LiV(HAsO4)(AsO4) (space group Pc) by r²SCAN+U → Λ_50 (r2SCAN+U phonon BTE, 300 K) 26.2 nm, four-phonon contribution to the total scattering rate of heat-carrying phonons at 300 K (BTE, r2SCAN+U) 18.0 %